Simulation summary

At the PBEsol on HSE06 geometries level, the V_O-Ti_Hf complex in m-hafnia (charge -1, spin 1/2, on the O site with 3 Hf at a mean 2.08 Å, about C1 symmetry, nucleus: O with 2 Hf at 2.02 to 2.09 Å and 1 Ti at 2.04 Å, 2.04 Å from the atom with the most spin) (remark: the sign means little, as η is near 1) shows a ¹⁷O nuclear quadrupole coupling e²Qq/h of 0.57 MHz.
At the r²SCAN on HSE06 geometries level, interstitial F next to interstitial H in alpha-quartz SiO2 (space group P3221) (charge +1, spin 1/2, about C1 symmetry, nucleus: O with 2 Si at 1.60 to 1.63 Å, 2.45 Å from the atom with the most spin) (remark: HSE06, which gave the structure, may spread the hole too far) shows a ¹⁷O nuclear quadrupole coupling e²Qq/h of -4.66 MHz and a Voronoi atomic spin population ρ of 0.079 electrons.